A N_O-Zr_Hf pair in monoclinic hafnium(IV) oxide (space group P2_1/c) (charge +2, spin 1/2, on the O site with 3 Hf at a mean 2.08 Å, about C1 symmetry, nucleus: O with 1 N at 1.38 Å, 2 Hf at 2.26 to 2.28 Å and 1 Zr at 2.28 Å, 1.38 Å from the atom with the most spin) was studied in r2SCAN on HSE06 geometries, where its quadrupole coupling eQVzz/h of ¹⁷O equals -11.6 MHz and its net spin on the atom (in its Voronoi cell) equals 0.121 electrons.

Within RPBE ΔSCF on r2SCAN+rVV10 geometries, a Cl atom (bonded to 3 Co of the surface) of reacted WOCl4 (split into Cl3OW (on Co) and Cl (on Co)) on bare Co(0001) (coverage 1.19 per nm²) (remark: not checked against measurements; other products may be lower) is found to have a core-level Cl 2p3/2 binding-energy shift (relative to Cl bonded to W in gaseous WOCl4, after adding the adsorbate-free surface's work function) of -2.47 eV.

The band of the Al-O stretch of OH bonded to Al (one mode per cell) at the reacting site after the step Al-O-H* + HfCl4 → Al-O-HfCl3* + HCl (earlier: AlMe3 monomer binds at O-H and loses Me as CH4, then H2O replaces the grafted group's Me with OH, releasing CH4 (twice)) on α-cristobalite SiO2(101) with a single-silanol density of 4.9 nm⁻² (simulation cell of 1.6 nm²) was studied in rev-vdW-DF2 (remark: the product may have lower forms), where its mean length of the stretching bonds equals 1.734 Å.

Within r2SCAN+rVV10 + harmonic transition-state theory on rescaled r2SCAN geometries and vibrations, F_i migration in molybdenum monophosphide (space group P-6m2) (fastest direction: [001]) (remark: not checked against measurements) is found to have a log10 of the diffusivity in m²/s (100 °C) of -41.2, a log10 of the diffusivity in m²/s (400 °C) of -25.3, a log10 of the diffusivity in m²/s (800 °C) of -17.9, an activation energy of diffusion (Arrhenius slope at 400 °C) of 2.65 eV and a log10 of the diffusion prefactor D0 in m²/s (400 °C) of -5.4.

Within LAK on r2SCAN geometries, an In atom (bonded to 6 O at 2.11 to 2.28 Å) in a-In-Ga-O (cation ratio In:Ga = 2:1) (non-defective cell, melt-quench realization 7) (remark: such values missed their lab check, which had only other elements; a learned potential made the glass; the sign means little, as η is near 1) is found to have a quadrupole coupling C_Q of ¹¹⁵In of -140 MHz.

the gas-phase reaction SiHCl3 + HBr → SiBrCl3 + H2 was studied in transition-state theory with Eckart tunneling on r2SCAN-D4//ωB97X-D3(BJ) (remark: the same calculation in ωB97M-V missed its lab check on rates), where its log10 of the rate constant in cm³ molecule⁻¹ s⁻¹ (100 °C, high-pressure limit) equals -34.8, its log10 of the rate constant in cm³ molecule⁻¹ s⁻¹ (200 °C, high-pressure limit) equals -30.2, its log10 of the rate constant in cm³ molecule⁻¹ s⁻¹ (300 °C, high-pressure limit) equals -27.2 and its log10 of the rate constant in cm³ molecule⁻¹ s⁻¹ (400 °C, high-pressure limit) equals -25.0.

Within ωB97M-V//r2SCAN+rVV10, SiH3(NiPr2) on the bare In0.5Ga0.5As(110) surface (associative (non-dissociative) adsorption at 0.69 nm⁻²) (remark: the same calculation in r2SCAN+rVV10 missed its lab check; the alloy is an ordered stand-in) is found to have an adsorption energy (negative if bound) of -0.89 eV.

A hydroxyl's O at an O vacancy holding two H (charge +2) in amorphous In-Ga-Zn oxide (In:Ga:Zn = 2:1:1) was studied in HSE06 on r2SCAN geometries (remark: such values missed their lab check; a learned potential made the glass; some sites include a lasting rearrangement of the glass), where its size of the quadrupole coupling C_Q of ¹⁷O (mean over 8 sites) equals 5.90 MHz, its size of the quadrupole coupling C_Q of ¹⁷O (lowest of 8 sites) equals 4.64 MHz, its size of the quadrupole coupling C_Q of ¹⁷O (highest of 8 sites) equals 6.67 MHz and its scatter (1σ) of the size of the quadrupole coupling C_Q of ¹⁷O (over 8 sites) equals 0.80 MHz.

Substitutional Cl on the C site complexed with substitutional vanadium on the Si site in 4H-carborundum (space group P6_3mc) (4H polytype, charge +2, spin 1, on the quasi-cubic site of C and the quasi-cubic site of Si, about C3v symmetry, nucleus: Si with 4 C at 1.89 to 1.96 Å, 4.37 Å from the atom with the most spin) was studied in PBEsol on HSE06 geometries (remark: the isotropic part lacks core polarization), where its isotropic ²⁹Si hyperfine coupling a equals 1.73 MHz and its axial ²⁹Si hyperfine coupling b (A∥ = a + 2b) equals 0.25 MHz.

Within LAK on r2SCAN geometries, an O atom (bonded to 2 In, 1 Ga and 1 Zn; 2.73 Å from the defect) at an O vacancy with one H 3.6 Å away (charge -1; as H on metal; the missing O was bonded to 2 In and 1 Zn; the metals nearest to the vacant site are In at 1.6 Å, In at 2.1 Å, In at 2.2 Å, Zn at 2.6 Å and Zn at 3.1 Å) in amorphous phase of In-Ga-Zn-O with 3:1:1 cation stoichiometry (remark: such values missed their lab check; a learned potential made the glass; it may ionize in a larger cell; metals trap two of the electrons, and in HSE06 such forms are almost never as stable as charge +1) is found to have a quadrupole coupling C_Q of ¹⁷O of -1.98 MHz.

The reaction O-H* + In(acac)3 → O-In(acac)2* + Hacac (first ligand exchange) on (0001) surface of α-Al2O3, hydroxylated with 15.3 bridging OH per nm² (simulation cell of area 1.37 nm²) was studied in HSE06-D3(BJ)//r2SCAN+rVV10 (remark: r2SCAN+rVV10 missed its lab check on barriers; a higher saddle may lie on the way), where its overall barrier (largest rise from any state to a later one, desorption included) equals 1.34 eV.

Within RPBE//r2SCAN+rVV10, the reaction PHC(CH3)3* → PH* + H* + CH2C(CH3)2(g) (β-hydride elimination; the group's β H atom goes to a surface Sb atom that is three or more bonds from its site) at two bonded surface atoms (Ga-PHC(CH3)3 and Sb-H) on otherwise uncovered (110) surface of GaSb (surface supercell of 1.58 nm²) (remark: not checked against measurements) is found to have a reaction energy (to the separated products) of 2.22 eV, a reaction energy (to the adsorbed products, before desorption) of 2.44 eV and a desorption energy of the gaseous product of -0.22 eV.